Task: estimate the r2SCAN result for TaBeZn (Imma).
Answer: magnetic moment 0.00 μ_B/atom

Q: What does r2SCAN+rVV10 give for Cs15SrTa8I48 (C2) (remark: the magnetic order is undecided)?
A: The magnetic moment is 0.12 μ_B/atom.

Task: estimate the r2SCANh result for Ge11SiN16 (Pm).
Answer: magnetic moment 0.00 μ_B/atom

Q: What does HSE06 give for LaAl<sub>3</sub>O<sub>6</sub> (C2/c)?
A: The magnetic moment is 0.00 μ_B/atom.